Calculated properties

- bare m-HfO2(001) surface, O atom (in CHO2; bonded to C, and to Hf of the surface; one of 2 alike) of reacted HCOOH (split into CHO2 (on Hf) and H (on O)), adsorbate coverage of 0.95 per nm²: r²SCAN on r²SCAN+rVV10 geometries (remark: the surface is metastable, as it has a lower form; other products may be lower) ground-state Bader charge of O -1.25 e, Bader charge on core-ionised O, counting the hole's positive charge -0.73 e, core-hole-induced increase in the adsorbate's Bader electron count (overestimates CT) 0.27, full span of initial-state O 1s XPS shifts within the set of like atoms (highest − lowest) 0.22 eV
- bare Si(001)-2×1, band of the antisymmetric Si-Cl stretch of Cl bonded to Si (one mode per cell) at the reacting site after the step SiCl2(g) → SiCl2* (at neighbouring atoms of two dimers in one row (bare Ge and bare Ge)), cell area 2.4 nm²: r²SCAN+rVV10 (remark: the product may have lower forms) mean bond distance of the stretching bonds 2.057 Å, Cartesian force constant of the bonded pair projected onto the bond axis 14.2 eV/Å²
- the reaction Rh(EtCp)(chd)* → Rh(cyclo[CH2CHCHCHCHCH])(EtCp)* + H* on Rh(111) precovered with 10.2 H per nm², 1.57 nm² cell, chd: 1,3-cyclohexadiene: harmonic transition-state theory on optB88-vdW//rev-vdW-DF2 (remark: the same calculation in rev-vdW-DF2 missed its lab check on clean surfaces' barriers; may be too fast, as any rise to the separated fragments isn't counted) 200 °C forward rate constant, log10(k/s⁻¹) 6.2, 300 °C forward rate constant, log10(k/s⁻¹) 7.3, 400 °C forward rate constant, log10(k/s⁻¹) 8.2
- AbA-BcB-CaC-AbA stacked 4-layer WSe2, stacking sequence read from the bottom up, capital letters denote anions: rev-vdW-DF2 (remark: not checked against measurements; sensitive to the choice of valence shells) interlayer binding energy per unit area per interface 22.45 meV/Å^2
- single Bi adatom at a close-packed step of Ag(100): transition-state theory on RPBE with r²SCAN+rVV10's prefactor (remark: the same calculation in r2SCAN+rVV10 missed its lab check on barriers) hop frequency per pathway for crossing the descending step at 25 °C 0.00011 s⁻¹, hop frequency per pathway for crossing the descending step at 100 °C 0.19 s⁻¹, hop frequency per pathway for crossing the descending step at 250 °C 1000 s⁻¹, hop frequency per pathway for crossing the descending step at 400 °C 120000 s⁻¹
- amorphous phase of In-Ga-Zn-O with 4:1:1 cation stoichiometry, In atom (bonded to 7 O; 3.80 Å from the defect) at interstitial H (charge -1; as H on metal; nearest metals Zn at 1.8 Å, In at 1.8 Å, Zn at 3.2 Å, Ga at 3.4 Å and Ga at 3.7 Å): r²SCAN (remark: such values missed their lab check, which had only other elements; a learned potential made the glass; usually not the lowest form at this charge; includes a lasting rearrangement of the glass) ¹¹⁵In quadrupolar coupling constant C_Q -242 MHz, EFG asymmetry parameter η 0.49
- TS for O hopping inward at Co(0001) in its ferromagnetic state, O overlayer of 4.2 nm⁻² (2/cell), least-bound adatom between its lowest-energy sites at depth ≤ 2.15 Å and at 2.15–4.3 Å, the rest remaining on the surface: rev-vdW-DF2 signed vertical distance of O above the clean slab's top atoms -1.75 Å, shortest O–Co distance 1.75 Å, nearest-neighbor O–O distance between this atom and the rest of the layer 4.84 Å, atoms-in-molecules (AIM) charge of oxygen -0.95 e, slab magnetic moment change -0.8 μB
- solid Fe(C5H4Me)2, molecular crystal, SG P21/c, 4 f.u./primitive cell: PBE0-D4//rev-vdW-DF2 (remark: the same calculation in rev-vdW-DF2 missed its lab check on differences between like compounds; melting and decomposition are ignored; this method overstates metal-organics' vapor pressures, on average over tenfold) log10 VP (Pa, 25 °C) 1.9, log10 VP (Pa, 75 °C) 3.8, log10 VP (Pa, 125 °C) 5.2, temperature giving 1 Torr saturation vapor pressure over the solid 304 K
- bare GaAs(110), surface Ga atom (bonded to 3 As, and to N of the adsorbate; 0.1 Å above the adsorbate-free surface's top heavy atom) beside the adsorbed product of the step SiH3(NiPr2) → SiH3* + NiPr2*, coverage 0.74 per nm²: PBEsol ΔSCF on r²SCAN+rVV10 geometries (remark: its lab check passed, but had no case like this; the product may have lower forms) Ga 2p3/2 CLS relative to the substrate component -0.19 eV
- Ti(NH2)Cl3 + NH3 → Ti(NH2)2Cl2 + HCl (gas-phase protonolysis): transition-state theory with Eckart tunneling on PBE0-D3(BJ)//ωB97X-D3(BJ) (remark: the same calculation in ωB97M-V missed its lab check on rates) common logarithm of the high-pressure limiting rate coefficient in cm³ molecule⁻¹ s⁻¹ at 100 °C -21.6, common logarithm of the high-pressure limiting rate coefficient in cm³ molecule⁻¹ s⁻¹ at 200 °C -20.0, common logarithm of the high-pressure limiting rate coefficient in cm³ molecule⁻¹ s⁻¹ at 300 °C -18.9, common logarithm of the high-pressure limiting rate coefficient in cm³ molecule⁻¹ s⁻¹ at 400 °C -18.1
- α-alumina (R-3c, no. 167), complex of a substitutional calcium impurity at the aluminum site and hydrogen at an interstitial site, net charge 0 e: r²SCAN QTAIM charge of a single O atom 4.8 Å away from the defect centre -1.67 e, QTAIM charge of a single O atom 5.3 Å away from the defect centre -1.67 e
- a-La2Si2O7, reaction La-O + H2S → La-SH + H-O of one molecule with one La-O bond, for cleavage of one typical La–O bond of length 2.51 Å, La center bound to 8 O, departing O bound to 1 Si and 3 La, angles at O of 103°, 106° and 118° to the bond: PBE0-D3(BJ) on r²SCAN+rVV10 geometries (remark: the same calculation in r2SCAN+rVV10 missed its lab check on reaction energies; a learned potential made the glass; other bonds change too; the search is unsure in glasses with a metal; the molecule splits at another bond first; the attacked bond doesn't fully break; counted from a lower form of the glass) product-state energy with the free molecule plus empty glass as the zero of energy (negative = more stable) 0.56 eV
- hydroxylated monoclinic ZrO2(-111), with 4.5 bridging OH per nm², C atom (bonded to 2 N, and to Zr of the surface) of intact adsorbed 1,3-dimethylimidazol-2-ylidene, coverage 0.75 per nm²: r²SCAN+rVV10 (remark: a bond of the surface opens) min. C-N bond distance 1.36 Å, largest bonded C–N distance 1.37 Å, carbon–zirconium bond distance to the surface 2.49 Å, height relative to the topmost heavy atom of the surface before adsorption 1.3 Å
- a shorted capacitor of tetragonal (P4mm) BaTiO3 (001) between Pt(001) electrodes, 17 cation planes thick, ending in TiO2, fcc Pt strained to fit the film, abrupt single-domain model, with Hf in place of all the outermost cations at its top interface, polarized toward the top interface, reached by spontaneous reversal from the opposite polarity: RPBE on r²SCAN+rVV10 geometries (remark: the same calculation in HSE06 missed its lab check) electron injection barrier at the electrode from which the polarization points away 0.31 eV, n-type SBH (polarization into the interface) 0.42 eV, p-type SBH (polarization away from the interface) 1.61 eV, hole injection barrier at the electrode to which the polarization points 1.49 eV
- polar o-phase (Pca21) Hf0.5Zr0.5O2 (001) film with 6 layers of metal ions and vacuum on both sides, polar axis c, Hf and Zr in alternate planes, with 1 × (O²⁻ added on the positive face and O²⁻ taken off on the negative face) per 26 Å² cell, faces named by its polarization as cut: r²SCAN+rVV10 (remark: not checked against measurements; the film left that phase as it relaxed, and what it became depends on the search; rough, as the bare film leaves this phase) formation energy per surface charge pair, referenced to the bare film (negative values are favorable) 0.000 eV
- cubic tantalum carbide (Fm-3m, no. 225), iron at an interstitial site: RPBE on r²SCAN geometries (remark: not checked against measurements) dissolution energy of Fe, referenced to bulk Fe 5.22 eV